rev-vdW-DF2//r²SCAN+rVV10 predicts that the reaction SiHCl3(g) → SiCl3* + H* (dissociative adsorption) at the two atoms of one dimer (bare Si and bare Si) on otherwise hydrogen-covered silicon (001)-(2×1) surface (surface supercell of 2.36 nm²) (remark: not checked against measurements) has an adsorption energy before reaction (negative if bound) of -0.37 eV and a ΔE_rxn from the separated reactants to the product of -2.38 eV.
r²SCAN+rVV10 predicts that the etch step (*O)2Si(OH)2 + HBr(g) → (*O)2SiBr(OH) + H2O(g) (HBr replacing OH) on α-quartz SiO2(0001) with 9.7 geminal silanols per nm² (1.44 nm² cell) (remark: not checked against measurements) has an adsorption energy before reaction (negative if bound) of -0.28 eV, an E_rxn, isolated reactants to isolated products of 0.56 eV, a reaction energy to the adsorbed products, referenced to the separated reactants, excluding desorption of 0.28 eV and a reaction energy of the product desorption step of 0.28 eV.
RPBE//r²SCAN+rVV10 gives the reaction SiH2Cl2(g) → SiH2Cl* + Cl* (dissociative adsorption) at the two atoms of one dimer (bare Si and bare Si) on otherwise hydrogen-covered Si0.5Ge0.5(001)-(2×1) surface, epitaxially strained to the Si lattice parameter (−2.0%) (surface supercell of 2.36 nm²) (remark: not checked against measurements; one random arrangement of the alloy) an adsorption energy before reaction (negative if bound) of 0.15 eV and a ΔE_rxn from the separated reactants to the product of -1.57 eV.